- Ca5NiAl4P5 in P3m1, No. 156: DFT (PBE) largest on-site spin moment 0.000 μ_B
- VPt2Si3 in Pmc21, No. 26, +3% biaxial strain in the (001) plane, other dimensions held: DFT (r2SCAN) computed VBM–CBM gap 0.0 eV